DFT results

formula; case; method; remark; result
clean NiAl(110); Mg atom (bonded to 5 C, and to 2 Ni and Al of the surface) of adsorbed MgCp2 (with a ligand detached from its metal), coverage 1.08 per nm²; r2SCAN ΔSCF on r2SCAN+rVV10 geometries; "its lab check passed, but had no case like this; partly dissociated, with a bond stretched by over 18%; its calibration, in a metal, may not carry over"; Mg 2p3/2 BE (vs. EF, one-point calibration to experiment) 50.42 eV
hydroxylated α-Al2O3(0001), with 15.3 bridging OH per nm²; Mg atom (bonded to 3 O of the surface) of the adsorbed product of the step O-H* + O-Mg(C5H5)* → (O)2Mg* + CpH (earlier: MgCp2 binds at O-H and loses Cp as CpH), coverage 0.73 per nm²; r2SCAN ΔSCF on r2SCAN+rVV10 geometries; "its lab check passed, but had no case like this; its calibration, in a metal, may not carry over; the product may have lower forms"; EB(Mg 2p3/2) (adsorbate-free surface E_vac = 0, calibrated to one experimental line) 53.96 eV